formula & symmetry & case & theory & atomic volume [A^3/atom] \\
\hline
WCo & #51 & - & HISS & 12.5 \\
YHBrI & #186 & under 1 GPa & HSE06+D3 & 23.6 \\
HgPb$_{3}$STe$_{3}$ & #160 & - & PET-OMAD-S+D3(BJ) (machine-learned potential) & 38.2 \\
Hf$_{2}$N$_{2}$S & #164 & - & r²SCAN & 14.1 \\